First-principles data

| crystal | case | theory | remark | core-level Hf 4f7/2 binding energy (from the vacuum level, calibrated to one measured line) [eV] |
|---|---|---|---|---|
| chlorinated monoclinic HfO2(-111), with 2.3 terminal Cl and 6.9 bridging Cl per nm² | surface Hf atom (bonded to 5 O and 2 Cl; 2.3 Å below the surface's top heavy atom; one of 3 alike) | PBEsol ΔSCF on r2SCAN+rVV10 geometries | its lab check passed, but had no case like this; its calibration, in a metal, may not carry over; less sure for a transition metal in a compound | 22.30 |